Computed values

## gallium aluminum nitride GaAl₅N₆, (101̄0) slab, t_film ≈ 9 Å, surface ∥ parent {11-20}_hex, Sc replacing the outermost Al
rSCAN results
electron affinity χ: 1.63 eV

## tetragonal scandium gallium nitride Sc₂GaN₃ (No. 139), (110) slab, 6.6 Å thick film
DFT-PBEsol results
electron affinity χ: 2.68 eV

## SnSi2Ge3 (I-4m2), (100) surface, 8.2 Å film, hydrogen-capped
DFT-PBE results
electron affinity χ: 3.54 eV

## orthorhombic GeAsSe (No. 52), 2D sheet, 2L
PBE+D3(BJ) results
electron affinity χ: 3.93 eV